According to GGA-PBE, the (10-10) HfSi surface in P6_3/mmc, #194 (9.7 Å thick layer) has a mean NN distance of 2.674 Å, a vertical distance between the film's topmost and bottommost nuclei of 8.349 Å and a minimum nearest-neighbour distance of 2.663 Å. At the GGA-PBEsol level, the (11-20) AlIn2Sb3 surface in P3m1, #156 (9.1 Å thick layer) shows a mean NN distance of 2.732 Å, a vertical distance between the film's topmost and bottommost nuclei of 7.625 Å and a minimum nearest-neighbour distance of 2.646 Å. According to GGA-PBE, the (110) surface of WCu in P4/mmm (3.7 Å film) has a mean NN distance of 2.536 Å, a vertical distance between the film's topmost and bottommost nuclei of 1.769 Å and a minimum nearest-neighbour distance of 2.498 Å. At the GGA-PBE level, the (11-20) AlZn surface in R-3m, #166 (8.6 Å thick layer) shows a mean NN distance of 2.690 Å, a vertical distance between the film's topmost and bottommost nuclei of 6.940 Å and a minimum nearest-neighbour distance of 2.666 Å.